First-principles data

crystal, symmetry, case, method, remark, result
SiC, P63mc, "single Shockley stacking fault (3,1) on (0001), 4H polytype, Zhdanov numbers counted towards the Si face, under 3% tensile strain along the plane's normal, counting the work against that constant stress, repeated every 52 Å", DFT-r2SCAN, not checked against measurements; a shift away from the gap comes only from the repetition, calculated band gap narrowing 0.115 eV; valence band edge relative to the perfect crystal's -0.003 eV; conduction band edge relative to the perfect crystal's -0.118 eV
an isolated pair of neutral P and In atoms, -, "lowest electronic state found, the interaction energy over the bare nuclei's repulsion", scalar-relativistic r2SCAN, not checked against measurements, screening function (1.2 Å apart) 0.00530; screening function (1.3 Å apart) 0.00378; screening function (1.4 Å apart) 0.00265; screening function (1.5 Å apart) 0.00180; screening function (1.6 Å apart) 0.00117; screening function (1.8 Å apart) 0.000355
SiGe (F-43m) with Pb on 3.12% of the Si sites (7.3×10²⁰ cm⁻³), -, "ordered alloy, periodic array of neutral dopants, at the undoped r2SCAN lattice, no spin-orbit coupling", DFT-r2SCAN, not checked against measurements, "band velocity relative to the undoped band's (corrected for the array's band folding, conduction band, at the level that one electron per dopant would reach) 1; spectral weight kept by the unfolded band (conduction band, at the level that one electron per dopant would reach) 93 %; share of the band on Pb (conduction band, at the level that one electron per dopant would reach) 2.0 %; share of the band on the replaced atom before doping (conduction band, at the level that one electron per dopant would reach) 1.5 %"
amorphous InGaZnO4 of low density (5.24 g/cm³), -, "In atom (bonded to 6 O at 2.12 to 2.36 Å), defect-free, quenched sample 2", LAK on r2SCAN geometries, "such values missed their lab check, which had only other elements; a learned potential made the glass", quadrupole coupling C_Q of ¹¹⁵In 98 MHz
non-crystalline SiO₂ with 4.1 surface OH groups per square nanometer, -, "bis(cyclopentadienyl)ruthenium adsorbed on a full inhibitor layer of butylphosphonic acid (bound by BuPO3H2 + OH* → PC4H10O3* + H2O; 3.4 per nm²), less one molecule per cell,, surface cell area 1.45 nm²", r2SCAN+rVV10, not checked against measurements; one patch of a glass that a learned potential made; the slab has a lower form, molecular adsorption energy (negative if bound) -0.91 eV
removal of one fluorine atom from an isolated MoF₅(NH₂) molecule to leave MoF₄(NH₂), -, -, r2SCAN-D4//ωB97X-D3(BJ), not checked against measurements, bond dissociation energy at 0 K 3.63 eV
polar orthorhombic ZrO₂, -, Ruᵢ defect, DFT-HSE06, a lower state may be missing; less sure for a partly filled d or f shell; the host's gap may be too narrow; this method missed its lab check, transition level above valence band (+4/+3) 1.11 eV; transition level below conduction band (+4/+3) 4.42 eV; transition level above valence band (+3/+2) 1.84 eV; transition level below conduction band (+3/+2) 3.69 eV; transition level above valence band (+2/0) 3.62 eV; transition level below conduction band (+2/0) 1.90 eV
SiCl₄(ads) on clean Ru(0001), -, "undissociated, 0.99 molecules/nm²", r2SCAN+rVV10, "at best metastable, as a reacted form is lower in r2SCAN+rVV10", shortest bond from adsorbate Cl to surface Ru 2.65 Å; largest change in Si-Cl bond length on adsorption 0.018 Å